Simulation summary

With rev-vdW-DF2//r²SCAN+rVV10, we obtain for H2O adsorbed on a full inhibitor layer of (diethylamino)trimethylsilane (bound by SiMe3(NEt2) → SiC7H18N* + ½ H2; 1.9 per nm²) on clean ruthenium (0001) surface (1.57 nm² surface unit cell) (remark: r2SCAN+rVV10 missed its lab check on layers' densities and losses; includes a rearrangement of the surface) a molecular adsorption energy (negative if bound) of -0.04 eV. With r²SCAN+rVV10, we obtain for H2O adsorbed on a full inhibitor layer of diethyl sulfide (bound by Et2S → C4H9S* + ½ H2; 2.7 per nm²) on bare Cu(111) (1.48 nm² cell) (remark: this method missed its lab check on layers' densities and losses) a molecular adsorption energy (negative if bound) of -0.43 eV. With rev-vdW-DF2//r²SCAN+rVV10, we obtain for bis(ethylcyclopentadienyl)ruthenium adsorbed on a full inhibitor layer of (dimethylamino)trimethylsilane (bound by SiMe3(NMe2) + H* → SiC3H9* + C2H7N; 3.1 per nm²) on ($\bar{1}$11) facet of monoclinic HfO$_2$ bearing 2.3 terminal and 2.3 bridging hydroxyl (OH) groups per square nanometer (1.31 nm² surface unit cell) (remark: not checked against measurements; crowded by its periodic images) a molecular adsorption energy (negative if bound) of -0.57 eV. With optB88-vdW//r²SCAN+rVV10, we obtain for bis(cyclopentadienyl)dihydridomolybdenum adsorbed on a full inhibitor layer of aniline (bound by aniline → C6H6N* + ½ H2; 2.7 per nm²), less one molecule per cell, on bare W(110) (1.48 nm² cell) (remark: not checked against measurements) a molecular adsorption energy (negative if bound) of -1.56 eV. With optB88-vdW//r²SCAN+rVV10, we obtain for bis(cyclopentadienyl)ruthenium adsorbed on Si(100)-(2×1), with one NH2 and one H on each dimer, and every NH2 on the same side of the row (1.18 nm² cell) (remark: not checked against measurements) a molecular adsorption energy (negative if bound) of -0.78 eV. With optB88-vdW//r²SCAN+rVV10, we obtain for tetrakis(dimethylamido)zirconium adsorbed on disordered RuO$_2$ on Ru(0001) with an OH density of 3.8 nm⁻² (ruthenium native-oxide model) (1.57 nm² surface unit cell) (remark: not checked against measurements; includes a change of the surface's moments; includes a rearrangement of the surface; its electronic state is in doubt; one patch of a glass that a learned potential made) a molecular adsorption energy (negative if bound) of -3.48 eV. Calculations on MoO2Cl2 adsorbed on H-terminated Ge(100)-(2×1), one H per surface dimer atom (1.28 nm² surface unit cell) with rev-vdW-DF2//r²SCAN+rVV10 (remark: not checked against measurements) yield a molecular adsorption energy (negative if bound) of -0.38 eV. Calculations on H2 adsorbed on a full inhibitor layer of acetic acid (bound by AcOH + OH* → C2H3O2* + H2O; 3.4 per nm²) on OH-terminated a-WO$_3$ (4.1 OH/nm²) as a model for tungsten native oxide (1.46 nm² surface unit cell) with HSE06-D3(BJ)//r²SCAN+rVV10 (remark: r2SCAN+rVV10 missed its lab check on layers' densities and losses; one patch of a glass that a learned potential made; the reference surface relaxed to a lower form) yield a molecular adsorption energy (negative if bound) of -0.12 eV. Calculations on MoCl5 adsorbed on a full inhibitor layer of butanal (bound by butanal → C4H7O* + ½ H2; 6.1 per nm²), less one molecule per cell, on clean cobalt (0001) surface (1.47 nm² surface unit cell) with r²SCAN+rVV10 (remark: not checked against measurements; it binds more strongly between the inhibitors; the adsorbed precursor is ionized, so this holds only at about one per cell; the inhibitors move aside, over an unknown barrier; the reference layer relaxed to a lower form) yield a molecular adsorption energy (negative if bound) of -1.34 eV. With rev-vdW-DF2//r²SCAN+rVV10, we obtain for H2 adsorbed on a full inhibitor layer of iodoethane (bound by EtI → C2H5* + I*; 1.7 per nm²) on bare TiN(100) slab (1.78 nm² surface unit cell) (remark: r2SCAN+rVV10 missed its lab check on layers' densities and losses) a molecular adsorption energy (negative if bound) of -0.23 eV. With HSE06-D3(BJ)//r²SCAN+rVV10, we obtain for HfCl4 adsorbed on β-Si$_3$N$_4$(0001) terminated with 6.0 Cl/nm² and 6.0 NH/nm² (1.50 nm² surface unit cell) (remark: not checked against measurements) a molecular adsorption energy (negative if bound) of -0.46 eV. With rev-vdW-DF2//r²SCAN+rVV10, we obtain for tetrakis(dimethylamido)hafnium adsorbed on a full inhibitor layer of (dimethylamino)trimethylsilane (bound by SiMe3(NMe2) + H* → SiC3H9* + C2H7N; 3.3 per nm²) on Si$_{0.5}$Ge$_{0.5}$(100) with OH on the Si end and H on the Ge end of each dimer, placed on alternate sides of the row (1.22 nm² surface unit cell) (remark: not checked against measurements; one random arrangement of the alloy) a molecular adsorption energy (negative if bound) of -0.51 eV. With r²SCAN+rVV10, we obtain for tricarbonyl(trimethylenemethane)ruthenium adsorbed on a full inhibitor layer of aniline (bound by aniline → C6H6N* + ½ H2; 3.0 per nm²), less one molecule per cell, on clean rhodium (111) surface (0.99 nm² surface unit cell) (remark: not checked against measurements; r2SCAN+rVV10's magnetism here may be an artefact) a molecular adsorption energy (negative if bound) of -0.84 eV. With rev-vdW-DF2//r²SCAN+rVV10, we obtain for Mo(C6H6)2 adsorbed on amorphous TiO2 with 4.1 OH per nm² (1.46 nm² cell) (remark: not checked against measurements; a structure isn't fully relaxed; an electron probably moves on adsorption; one patch of a glass that a learned potential made; the adsorbed molecule is an ion) a molecular adsorption energy (negative if bound) of -1.20 eV. With rev-vdW-DF2//r²SCAN+rVV10, we obtain for Mo(CO)6 adsorbed on a full inhibitor layer of (dimethylamino)dimethyl(octyl)silane (bound by SiMe2(nOct)(NMe2) + H* → SiC10H23* + C2H7N; 2.8 per nm²) on amorphous SiO$_2$ with 4.1×10¹⁴ OH/cm² (1.45 nm² surface unit cell) (remark: not checked against measurements; one patch of a glass that a learned potential made; the slab has a lower form) a molecular adsorption energy (negative if bound) of -0.66 eV. Calculations on tetrakis(dimethylamido)hafnium adsorbed on a full inhibitor layer of bis(dimethylamino)dimethylsilane (bound by SiMe2(NMe2)2 → SiC4H12N* + C2H6N*; 1.3 per nm²), less one molecule per cell, on bare cubic TaN(100), distorted (1.54 nm² cell) with r²SCAN+rVV10 (remark: not checked against measurements; its electronic state is in doubt; the ideal slab's distortion is peculiar to this cell) yield a molecular adsorption energy (negative if bound) of -3.77 eV.